DFT results

When NiMo$_3$B$_3$ (space group Cmcm) (r2SCAN-relaxed structure, a < b < c) is calculated with PBEsol + Boltzmann transport with a constant relaxation time (remark: the same calculation in r2SCAN missed its lab check on Hall coefficients for a constant mean free path), the initial slope dρ_H/dB of the ordinary Hall resistivity for B ∥ a at 295 K (negative if electron-like) is -2.58 ×10⁻¹⁰ m³/C, the ordinary low-field Hall coefficient R$_H$ for B ∥ b at 295 K (negative for electrons) is -1.72 ×10⁻¹⁰ m³/C, the low-field ordinary Hall coefficient R$_H$ at 295 K for B ∥ c is -4.34 ×10⁻¹⁰ m³/C and the 295 K ordinary Hall coeff. (low field, avg. over directions, − for electrons, + for holes) is -2.88 ×10⁻¹⁰ m³/C. When TlPd$_2$Li (space group I4/mmm) (DFT-r2SCAN optimised crystal structure) is calculated with LAK + Boltzmann transport with a constant mean free path (remark: the same calculation in r2SCAN missed its lab check; the mean Hall coefficient's sign depends on the scattering that is assumed; so anisotropic that a polycrystal's value can lie far from the mean), the initial slope dρ_H/dB of the ordinary Hall resistivity for B ∥ a at 295 K (negative if electron-like) is -0.936 ×10⁻¹⁰ m³/C, the low-field ordinary Hall coefficient R$_H$ at 295 K for B ∥ c is 1.64 ×10⁻¹⁰ m³/C and the 295 K ordinary Hall coeff. (low field, avg. over directions, − for electrons, + for holes) is -0.079 ×10⁻¹⁰ m³/C. When Nb3B3C (space group Cmcm) (r2SCAN structure, axes c < a < b) is calculated with r²SCAN + SOC + Boltzmann transport with a constant relaxation time (remark: the same calculation in r2SCAN missed its lab check on Hall coefficients for a constant mean free path; so anisotropic that a polycrystal's value can lie far from the mean), the initial slope dρ_H/dB of the ordinary Hall resistivity for B ∥ a at 295 K (negative if electron-like) is -6.73 ×10⁻¹⁰ m³/C, the ordinary low-field Hall coefficient R$_H$ for B ∥ b at 295 K (negative for electrons) is -2.59 ×10⁻¹⁰ m³/C, the low-field ordinary Hall coefficient R$_H$ at 295 K for B ∥ c is -4.92 ×10⁻¹⁰ m³/C and the 295 K ordinary Hall coeff. (low field, avg. over directions, − for electrons, + for holes) is -4.75 ×10⁻¹⁰ m³/C. When PdBaGe$_3$ (space group I4mm) (DFT-r2SCAN optimised crystal structure) is calculated with r²SCAN + Boltzmann transport with a constant mean free path (remark: this method missed its lab check; the mean Hall coefficient's sign depends on the scattering that is assumed; the bands' parts of the mean Hall coefficient nearly cancel, so unequal scattering could change even its sign), the initial slope dρ_H/dB of the ordinary Hall resistivity for B ∥ a at 295 K (negative if electron-like) is -1.40 ×10⁻¹⁰ m³/C, the low-field ordinary Hall coefficient R$_H$ at 295 K for B ∥ c is 1.35 ×10⁻¹⁰ m³/C and the 295 K ordinary Hall coeff. (low field, avg. over directions, − for electrons, + for holes) is -0.481 ×10⁻¹⁰ m³/C. We ran LAK + Boltzmann transport with a constant relaxation time on E-phase NiTiSi (r2SCAN-relaxed structure, b < a < c) (remark: the same calculation in r2SCAN missed its lab check on Hall coefficients for a constant mean free path) and found that its initial slope dρ_H/dB of the ordinary Hall resistivity for B ∥ a at 295 K (negative if electron-like) is -159 ×10⁻¹⁰ m³/C, its ordinary low-field Hall coefficient R$_H$ for B ∥ b at 295 K (negative for electrons) is 43.0 ×10⁻¹⁰ m³/C, its low-field ordinary Hall coefficient R$_H$ at 295 K for B ∥ c is 0.847 ×10⁻¹⁰ m³/C and its 295 K ordinary Hall coeff. (low field, avg. over directions, − for electrons, + for holes) is -38.5 ×10⁻¹⁰ m³/C. We ran r²SCAN + Boltzmann transport with a constant relaxation time on orthorhombic molybdenum digermanide (r2SCAN-relaxed structure, b < a < c) (remark: this method missed its lab check on Hall coefficients for a constant mean free path; a component's sign depends on the scattering that is assumed) and found that its initial slope dρ_H/dB of the ordinary Hall resistivity for B ∥ a at 295 K (negative if electron-like) is -2.43 ×10⁻¹⁰ m³/C, its ordinary low-field Hall coefficient R$_H$ for B ∥ b at 295 K (negative for electrons) is -83.8 ×10⁻¹⁰ m³/C, its low-field ordinary Hall coefficient R$_H$ at 295 K for B ∥ c is -68.2 ×10⁻¹⁰ m³/C and its 295 K ordinary Hall coeff. (low field, avg. over directions, − for electrons, + for holes) is -51.5 ×10⁻¹⁰ m³/C. We ran LAK + Boltzmann transport with a constant relaxation time on MgAgSb (space group F-43m) (r2SCAN structure) (remark: the same calculation in r2SCAN missed its lab check on Hall coefficients for a constant mean free path; without dispersion, so weakly bound layers or chains may lie too far apart; the mean Hall coefficient's sign depends on the scattering that is assumed) and found that its low-field ordinary Hall constant at 295 K (positive if hole-like) is -2.62 ×10⁻¹⁰ m³/C. When A15 Nb$_3$Si (DFT-r2SCAN optimised crystal structure) is calculated with r²SCAN + SOC + Boltzmann transport with a constant relaxation time (remark: the same calculation in r2SCAN missed its lab check on Hall coefficients for a constant mean free path; the lattice has imaginary phonons at 295 K in one or more functionals), the low-field ordinary Hall constant at 295 K (positive if hole-like) is 1.62 ×10⁻¹⁰ m³/C.